Simulation summary

- BiO8Sr6 (Fm-3m): r2SCAN ΔEf -2.62 eV atom⁻¹